Task: estimate the DFT (LDA) result for the AgNaF$_2$ (100) surface (space group R$\bar{3}$m, #166) (13.6-Å-thick slab) (remark: doubtful: it includes the strain energy of another functional's geometry).
Answer: surface energy 0.31 J/m2

Task: estimate the PET-MAD-S 1.6 (machine-learned potential) result for the GaIr$_2$CaSi (100) surface (space group P4/nmm, #129) (8.2-Å-thick slab).
Answer: surface energy 1.51 J/m2

Q: What does optPBE-vdW give for the (101) surface of WMo9 (space group P4/mmm) (9.2 Å film) (remark: doubtful: it includes the strain energy of another functional's geometry)?
A: The surface energy is 3.28 J/m2.

Q: What does DFT-r2SCAN give for the (100) surface plane of cerium disulfide (CeS$_2$) (space group P4/nmm, #129) (4.0-Å-thick slab)?
A: The surface energy is 0.12 J/m2.

Q: What does PET-MAD-S 1.6+D3(BJ) (machine-learned potential) give for the ZnBeGe$_2$As$_4$ (100) surface (space group I$\bar{4}$, #82) (8.3-Å-thick slab)?
A: The surface energy is 1.26 J/m2.

Task: estimate the SOGGA result for the InZr$_2$ (001) surface (space group C2/m, #12) (20.7-Å-thick slab) (remark: doubtful: it includes the strain energy of another functional's geometry).
Answer: surface energy 1.70 J/m2

Task: estimate the DFT-HSE06 result for the Cu$_9$Ag (110) surface (space group P4/mmm, #123) (5.5-Å-thick slab) (remark: doubtful: it includes the strain energy of another functional's geometry).
Answer: surface energy 1.27 J/m2

Q: What does DFT-r2SCAN give for the RbCsHOCl (010) surface (space group Cm, #8) (6.5-Å-thick slab)?
A: The surface energy is 0.32 J/m2.